DFT results

cubic LaCu$_3$Hf$_4$O$_{12}$ (lanthanum copper hafnium oxide) [Im$\bar{3}$] by DFT (r2SCAN) (remark: the magnetic order is undecided) -> magnetic moment 0.10 Bohr magnetons per atom
orthorhombic LiGdSn$_2$ intermetallic [Cmcm] by DFT (r2SCAN) -> magnetic moment 0.00 Bohr magnetons per atom
rhombohedral Sn$_4$P$_3$ (tin phosphide) [R$\bar{3}$m] by DFT-PBE -> magnetic moment 0.00 Bohr magnetons per atom
orthorhombic CoVO$_3$ (cobalt vanadium oxide) [Pnma] by r2SCAN+U -> magnetic moment 0.00 Bohr magnetons per atom
orthorhombic SrTiSi$_2$O$_7$ [Cmcm] by DFT (r2SCAN) -> magnetic moment 0.00 Bohr magnetons per atom
hexagonal U$_2$Si (uranium silicide) [P6/mmm] by DFT (r2SCAN) -> magnetic moment 0.00 Bohr magnetons per atom
tetragonal ordered Mg$_{0.5}$Cd$_{0.5}$Te [I$\bar{4}$2d] by r2SCAN+rVV10 -> magnetic moment 0.00 Bohr magnetons per atom
rhombohedral KNbO$_3$ (potassium niobium oxide) [R$\bar{3}$] by DFT (r2SCAN) -> magnetic moment 0.00 Bohr magnetons per atom